Simulation summary

SCAN+rVV10 gives monoclinic Ag₃Cu₂Al₅ (#8) an electronic density of states near the Fermi level (within about 0.4 eV) of 0.258 states/eV per atom.
r²SCAN predicts that the (100) surface plane of orthorhombic LaGe (#63) (9.1 Å film) has a mean nearest-neighbour distance of 2.791 Å, a geometric slab thickness excluding atomic radii of 7.110 Å and a minimum distance between any two atoms of 2.448 Å.
HSE06+D3 gives Pd incorporated on the Mo sublattice (Pd_Mo) in trigonal ZrMo₂O₈ (#164) (16.7% Pd) a calculated largest eigenvalue gap in the neighborhood of the Fermi level of 2.501 eV and a calculated gap between the highest occupied and lowest unoccupied levels of 2.501 eV.
HSE gives Fe substituting for Cr in V3Cr2 (I4/mmm) (1 in 10) (remark: doubtful: it includes the strain energy of another functional's geometry) an energy of substitution of -0.9 eV.
rVV10 gives a sheet of Hf2Se3Te (Pm) (1 layer) (remark: doubtful: the gap is so narrow that the bands may be crossed or inverted) a calculated smallest valence-to-conduction band gap at the same k-point of 0.192 eV.
HSE gives Pd8In (I4/mmm) an electronic density of states near the Fermi level (within about 0.2 eV) of 0.796 states/eV per atom.
rev-vdW-DF2 predicts that an isolated sheet of α-SnO (#129) (1 layer) has a formation energy from the elements of -1.4 eV per atom.
r2SCAN+D3(BJ) predicts that the (101̄0) surface plane of hexagonal Mg₆PtGa₂ (#189) (20.1 Å film) has a γ_surf of 1.1 J/m^2.
LDA predicts that galena (PbS) (#225) has a calculated gap between the highest occupied and lowest unoccupied levels of 0.036 eV and a calculated largest eigenvalue gap in the neighborhood of the Fermi level of 0.302 eV. In experiments on PbS (Fm-3m), the band gap is 0.41 eV (direct).
LDA predicts that Ru incorporated on the Rh sublattice (Ru_Rh) in rhombohedral Y₂Ir₃Rh (#166) (1 in 4) has an electronic density of states near the Fermi level (within about 0.4 eV) of 0.795 states/eV per atom.
HSE predicts that the (001) surface plane of orthorhombic DyAlO₃ (10.3 Å film) has a largest single-site spin moment (m_max) of 4.915 Bohr magnetons.
HSE predicts that monoclinic Ag₃Cd₂HgP₃S₁₂ (#5) has a volume of 25 Å^3/atom.
r²SCAN gives cubic V₃Cr₄W (#229) a volume of 13 Å^3/atom.
DD-RSH-CAM gives a neutral missing I atom (v_I) (site 1 of 2) in triclinic PtBr₂I₂ (#2) (30-atom cell) a net spin magnetic moment per cell of 1 Bohr magnetons and a largest single-site spin moment (m_max) of 0.373 Bohr magnetons.
HSE gives the (112̄0) surface plane of hexagonal Ti₄SiC₂S (#187) (6.2 Å film) a work function φ of 3.2 eV.
HSE predicts that the (110) surface plane of orthorhombic Sc₃GaO (#63) (9.5 Å film) (remark: doubtful: it includes the strain energy of another functional's geometry) has a γ_surf of 1.4 J/m^2.
r²SCAN gives a neutral missing S atom (v_S) (site 1 of 5) in rhombohedral Cd₄Zn₃S₅Te₂ (#160) (42-atom cell) a mean outward displacement of first-shell atoms from the defect site of -0.437 Å and a largest host-atom relaxation distance of 0.772 Å.
SG4 predicts that the (110) surface of Zr2InAl (Pmmm) (10.0 Å film) has an electronic density of states near the Fermi level (within about 0.2 eV) of 0.950 states/eV per atom.
MACE-MPA-0 (machine-learned potential) predicts that the (110) surface plane of monoclinic Sc₂VC₂ (#15) (9.1 Å film) has a γ_surf of 2.1 J/m^2.
HSE predicts that L12 Ni3Ge (Pm-3m) has an electronic density of states near the Fermi level (within about 0.4 eV) of 0.441 states/eV per atom.
PET-OMat-S (machine-learned potential) predicts that monoclinic CsCl₂ (#12) has a volume of 42 Å^3/atom.
GLLB-SC predicts that orthorhombic Sn₂SiN₄ (#74) has an effective mass of electrons of 0.20 m0.
GGA-PBEsol gives tetragonal Sr₂IrRh₄Sb₃ (#115) an electronic density of states near the Fermi level (within about 0.4 eV) of 0.706 states/eV per atom.
SCAN predicts that the (010) surface plane of monoclinic LaPbO₂Cl (#11) (8.2 Å film) has an ionization energy of 5.3 eV.